formula, space group, theory, formation energy per atom [eV/atom]
KPbNpCl6, P-31c, r2SCAN+U, -2.02
Ti3CuAl2C, Fd-3m, r²SCAN, -0.64
orthorhombic CsMgGaF6, No. 74, r²SCAN, -3.33
CaHfBi2, R-3m, r2SCAN+rVV10, -0.63
K4Ce3ZrS8, R-3m, r2SCAN+rVV10, -2.02
orthorhombic ScIn3F6, No. 69, r²SCAN, -2.69
orthorhombic Sr2YMn2GaO7, No. 46, r2SCAN+U, -2.73
orthorhombic CuNiAuO4, No. 74, r2SCAN+U, -0.55
C16H14OS, Pc, r2SCAN+rVV10, -0.06
orthorhombic Ag2ICl2, No. 71, r2SCAN+rVV10, -0.51
CuNi3O6, Cmmm, r2SCAN+U, -0.78
orthorhombic Cu5AlSi, No. 63, r²SCAN, -0.05
tetragonal ZrNi2B2, No. 139, r²SCAN, -0.66
V4Mn3Ru, Pmmm, r²SCAN, -0.25
Sm3Cu3Sb4, I-43d, r²SCAN, -0.88
triclinic C26H26N2O3S, No. 1, r2SCAN+rVV10, -0.13
monoclinic BaMnNpO5, No. 15, r2SCAN+U, -2.88
MgSnSb, Cm, r2SCAN+rVV10, -0.20
Ca2Ni2Si, Fdd2, r²SCAN, -0.43
monoclinic ScW2Mn9, No. 5, r²SCAN, 0.12
tetragonal Ba2Ag4GeBi3, No. 115, r2SCAN+rVV10, -0.41
tetragonal La2RuIr3Ge4, No. 115, r²SCAN, -0.83
La2CoRu2, Immm, r²SCAN, -0.11
hexagonal Sc2NiAs2, No. 194, r²SCAN, -1.26
monoclinic Sc6PtZn3, No. 11, r²SCAN, -0.49
hexagonal K2Ni12As7, No. 174, r²SCAN, -0.27
orthorhombic Cu3Te2Se, No. 44, r²SCAN, -0.10
tetragonal Mg30NiVO32, No. 123, r2SCAN+U, -2.96
MgHfSn2, R-3m, r²SCAN, -0.15
hexagonal Rb5PdAs2, No. 194, r2SCAN+rVV10, -0.43
La6In5Ga, Cmmm, r²SCAN, -0.63
triclinic C16H14N4O2S, No. 2, r2SCAN+rVV10, -0.06